Calculated properties

When orthorhombic B1 Cl1 H5 N1 (space group Cmc2$_1$, no. 36) is calculated with r2SCAN+rVV10, the effective mass of holes in the c direction is 1.4 mₑ, the a-axis hole effective mass is 1.4 mₑ and the hole mass along the b-axis is 16 mₑ.
When triclinic C$_{12}$H$_{11}$NO$_7$ (space group P$\bar{1}$, no. 2) is calculated with r2SCAN+rVV10, the effective hole mass along a direction 3 degrees from the crystallographic b axis is 2.7 mₑ and the effective mass of holes at 14° to the bc-plane normal is 15 mₑ.
When Mg2PoS (space group I-42d) is calculated with r2SCAN+rVV10, the hole effective mass in the ab plane is 5.0 mₑ and the effective mass of holes in the c direction is 2.3 mₑ.
When monoclinic C$_8$H$_{18}$Cl$_2$Cu$_2$S$_2$ (space group P2$_1$/c, no. 14) is calculated with r2SCAN+rVV10, the hole mass along the b-axis is 2.9 mₑ, the effective hole mass along a direction tilted 11° from the c axis is 5.2 mₑ and the effective mass of holes at 11° to the bc-plane normal is 6.1 mₑ.